Simulation summary

monoclinic hafnia, point defect Cr_Hf, spin-polarized, total moment 3 μB at charge state -1 and 4 μB at charge state -2 by r2SCAN (remark: the host also self-traps holes; such energies were too low in their lab check) → vertical emission energy if radiative (hole capture at charge -2) 2.03 eV